First-principles data

1. amorphous In-Ga-Zn oxide (In:Ga:Zn = 1:2:1), O atom (bonded to 2 In, 1 Ga and 1 Zn; 2.88 Å from the defect) at an O vacancy holding one H (charge -1; as H on metal; the missing O was bonded to 1 Ga and 3 Zn; nearest metals Zn at 1.7 Å, Zn at 1.8 Å, Zn at 2.3 Å, Ga at 2.8 Å and In at 3.5 Å): r²SCAN (remark: not checked against measurements; a learned potential made the glass; metals trap two of the electrons, and in HSE06 such forms are almost never as stable as charge +1; without the cell's charged background, about 0.2 eV higher per unit of positive charge; with the core hole its sign may differ) initial-state O 1s binding energy relative to the average for oxygen in the defect-free film -0.28 eV, change in the atom's initial-state O 1s binding energy on introducing the defect 0.00 eV